Calculated properties

Task: estimate the HISS result for Y4AlCl5 in P-1, No. 2.
Answer: density of states within about 0.4 eV of the Fermi level 0.242 states/eV per atom

Q: What does HSE03 give for CaLa3Te4 in P63/mmc, No. 194?
A: The density of states within about 0.4 eV of the Fermi level is 0.468 states/eV per atom, the shear modulus (Hill average) is 19.43 GPa, the Young's modulus (Hill average) is 51.80 GPa, the elastic constant C11 is 68.66 GPa, the elastic constant C12 is 37.50 GPa and the elastic constant C13 is 45.01 GPa.

Q: What does r2SCAN+D3(BJ) give for TaPtTe5 in P21/m, No. 11?
A: The density of states within about 0.4 eV of the Fermi level is 0.254 states/eV per atom.

Task: estimate the AM05 result for the neutral point defect Pd_Pt (4-fold site) in Ca2Pt3PdGe4 in P-4m2, No. 115 (supercell size: 30 atoms).
Answer: density of states within about 0.4 eV of the Fermi level 0.463 states/eV per atom